Simulation summary

Task: estimate the optB86b-vdW result for W2Mo2GeSi7 (P4mm).
Answer: density of electronic states g(E) within roughly 0.4 eV on either side of the Fermi level 0.136 states/eV per atom